Pt2GeSi, thin film exposing the (100) face, about 8 Å thick ({110} on the underlying tetragonal axes), with Pd for the outermost Ge
functional: RPBE
density of states within about 0.2 eV of the Fermi level: 0.599 states/eV per atom

TiSi3C4 (space group P3m1), neutral Ti interstitial, 32-atom cell, from the pure elements
functional: PBEsol
formation energy: 3.13 eV

orthorhombic ZnSb (space group Pbca), (010) face, 11.5 Å film
functional: PBEsol
electron affinity: 4.06 eV

BaSrH3NO6 (space group P-6)
functional: rSCAN
remark: doubtful
hole mass (harmonic mean over directions): 3.917 m_e